Computed values

compound & space group & case & theory & remark & result \\
\hline
rhombohedral NaN$_{3}$ & - & neutral Na-site vacancy (V$_\text{Na}$), N-rich case, periodic cell with 32 atoms & BEEF-vdW & doubtful: it includes the strain energy of another functional's geometry & formation energy 3.49 eV \\
Hf$_{3}$ZrIn$_{3}$ & P6$_{3}$/m & neutral interstitial B atom (B$_\text{i}$), 28-atom cell, chemical potentials of the pure elements & rev-vdW-DF2 & doubtful: it includes the strain energy of another functional's geometry & formation energy -1.58 eV \\
Au$_{3}$Al$_{3}$Se$_{5}$S & Cm & - & r2SCAN & - & bulk modulus 72 GPa \\
In3NP2 & Cmc21 & (110) surface, 11.5 Å film & HISS & - & calculated smallest direct gap 1.902 eV \\
Zr3Rh2PdAl3 & P-62m & - & MS-PBEl & - & volume 17.3 Å³/atom \\
GeSi$_{7}$C$_{7}$Sn & P3m1 & In substitutional on Si (In$_\text{Si}$) (site 4 of 7), 1 out of 21 & r2SCAN & - & substitution energy -0.03 eV \\
Cu$_{2}$GeTeSe$_{2}$ & Cmc2$_{1}$ & - & MACE-MPA-0 (machine-learned potential) & - & volume 24.0 Å³/atom \\
CdZn4Se4Te & Cm & neutral Li interstitial, 30-atom cell, from the pure elements & SCAN+rVV10 & doubtful: it includes the strain energy of another functional's geometry & formation energy 0.05 eV \\
Ni$_{4}$Cu$_{3}$ & I4/mmm & (100) face, 4.9 Å thick layer & r2SCAN & - & mean distance to the nearest neighbour 2.386 Å; distance between the film's outermost nuclei 3.703 Å; shortest distance between two atoms 2.333 Å \\
Mg$_{2}$Cd$_{3}$Se$_{2}$Te$_{3}$ & Imm2 & neutral Cd-site vacancy (V$_\text{Cd}$) (site 1 of 3), supercell of 30 atoms & r²SCAN+D3(BJ) & doubtful: the moment doesn't fit the electron count, so bands are partly filled on this k-mesh & net spin moment of the cell 1.478 μB; largest spin moment on one atom 0.291 μB \\
Cd4La3GdPd8 & R-3m & - & PBEsol & - & density 9.313 g/cm³; mean distance to the nearest neighbour 2.790 Å; lattice constant a 9.228 Å; lattice constant c 13.60 Å; mean distance from La to its 14 nearest neighbours 3.257 Å; mean distance from Gd to its 14 nearest neighbours 3.227 Å \\
HfZrTiPtAu$_{2}$Al$_{3}$ & Pm & - & r²SCAN-L & doubtful: it includes the strain energy of another functional's geometry & formation energy -0.70 eV/atom \\